r2SCAN+D3(BJ) gives Au (+0.8% uniaxial strain along [001]) a density of states within about 0.2 eV of the Fermi level of 0.269 states/eV per atom, a mean Fermi velocity of 14.34 10⁵ m/s, an energy relative to the unstrained cell of 0.121 meV/atom and a uniaxial stress, positive in tension of 0.321 GPa.
r2SCAN+D3(BJ) predicts that tetragonal SrSnPb2 in P4/mmm, tetragonal (at 1 GPa) (remark: doubtful) has a density of states within about 0.2 eV of the Fermi level of 0.368 states/eV per atom and a mean Fermi velocity of 5.024 10⁵ m/s.
PBE+D4 predicts that orthorhombic KAlSTe in Pmm2, orthorhombic (at 4.5 GPa) has a density of states within about 0.2 eV of the Fermi level of 0.055 states/eV per atom.
DFT (r2SCAN) predicts that trigonal Nb2Si3C3Sn2 in P3m1, trigonal has a density of states within about 0.2 eV of the Fermi level of 0.606 states/eV per atom.
rVV10 gives SrCePdO4 in I4mm (remark: doubtful) a density of states within about 0.2 eV of the Fermi level of 0.763 states/eV per atom.
DFT-PBEsol predicts that tetragonal Hg5S2SeTe2 in I4mm, tetragonal has a density of states within about 0.2 eV of the Fermi level of 0.496 states/eV per atom.
DFT (LDA) gives rhombohedral SrTiNi2Bi2 in R3m, rhombohedral (-1.6% biaxial strain in the (0001) plane) a density of states within about 0.2 eV of the Fermi level of 0.352 states/eV per atom.
PW91 gives tetragonal BaZn2Ga2 in P4/nmm, tetragonal a density of states within about 0.2 eV of the Fermi level of 0.477 states/eV per atom.